| Crystal | System | Theory | Remark | Result |
|---|---|---|---|---|
| Mo(PF)/Mo(110) | - | RPBE//rev-vdW-DF2 | the same calculation in rev-vdW-DF2 missed its lab check; some starts fell apart, so it may be short-lived | ΔE_f [Mo(s), HF(g), PH₃(g), H₂(g) reference] -1.12 eV |
| TaNBr2 adsorbed on N-terminated ε-TaN(10-11) | - | rev-vdW-DF2 | this method missed its lab check | ΔE_f [Ta(s), HBr(g), NH₃(g), H₂(g) reference] -5.53 eV |
| O-vacancy defect near the interface of an amorphous HfO₂ film on amorphous In₃GaZn₂O₈ | site with 3 In and 1 Zn neighbors in amorphous In₃GaZn₂O₈, 4.0 Å away from interface 1, electron chemical potential at the a-In₃GaZn₂O₈ VBM, with respect to O₂ molecules | HSE06 | one site in one model; the defect moves or rebonds away from this site; not converged with the cell's size; not checked against measurements | E^f (q = 0) 2.76 eV |
| Co(CH₂CHCH₂) on Co/Si-terminated CoSi(100) with 15.4 preadsorbed Si atoms per nm² | periodic surface cell of 1.17 square nanometres | rev-vdW-DF2 | this method missed its lab check on clean surfaces; the surface itself rearranges; the layer rearranges into a higher form than its reference, and a lower one may exist | formation energy (reference species: Co(s), CH₄(g), H₂(g)) 1.53 eV; shift in adsorption energy vs. the clean surface (positive if weaker) -0.84 eV |
| CH₃CNC/Ru(101̄5) | - | r2SCAN+rVV10//rev-vdW-DF2 | the same calculation in rev-vdW-DF2 missed its lab check | ΔE_f (vs. CH₄(g), NH₃(g), H₂(g)) 3.04 eV |
| cyclo-C(CH₂CH₃)(O)CCCHCH adsorbed on Rh(211) | - | optB88-vdW//rev-vdW-DF2 | the same calculation in rev-vdW-DF2 missed its lab check | ΔE_f (vs. CH₄(g), H₂O(g), H₂(g)) 6.66 eV |
| interstitial Cl in amorphous InGaZnO4 (cooled at 3 K/ps) | at a site where it rests at charge -1 as a chloride ion, with Cl bonded to Zn at 2.41 Å, In at 2.58 Å, Fermi level at the conduction band minimum, against ½Cl2 | DD-PBE0 | a learned potential made the glass; not checked against measurements; one site in one model | defect formation energy E^f[X^q] for q = -1 -0.39 eV |
| CCCHCHCC(ads) on the mixed Si–Ti termination of C54-TiSi₂(131) (unit cell edges a < b < c) | - | rev-vdW-DF2 | this method missed its lab check | formation energy w.r.t. CH₄(g) + H₂(g) 7.04 eV |
| CCHCHCHCC adsorbed on Mo/N-terminated β-Mo2N(001) | - | rev-vdW-DF2 | this method missed its lab check | formation energy w.r.t. CH₄(g) + H₂(g) 5.75 eV |
| H interstitial in an amorphous In-Ga mixed oxide (In:Ga = 1:1 by moles of metal) | mean across sites, E_F at CBM, reservoir ½H₂ | HSE06 | a learned potential made the glass; not checked against measurements; some of its traps are shallow in r2SCAN, and may ionise in a larger cell | defect formation energy E^f[X^q] for q = -1 0.75 eV |
| nitrogen substituting for oxygen in amorphous indium zinc oxide with In:Zn = 5:1 | for E_F at the conduction band minimum and ½N₂ and ½O₂ reservoirs, at the oxygen site formerly bound to indium at 2.04, 2.07 and 2.11 Å | HSE06 | a learned potential made the glass; not checked against measurements, and a related check on crystals missed; one site in one model | defect formation energy E^f[X^q] for q = +1 4.61 eV; defect formation energy E^f[X^q] for q = -1 4.84 eV |
| copper adatom on the (210) face of fcc copper | larger supercell (180 sites), unreconstructed surface | PBEsol | not checked against measurements; this ideal face wouldn't be stable in equilibrium | formation energy with respect to the bulk 0.00 eV |